We ran r2SCAN on Au4Lu (space group I4/m) and found that its lightness (L*) is 82, its a* is 0.00, its yellowness (b*) is 4 and its CIELAB chroma C* is 4.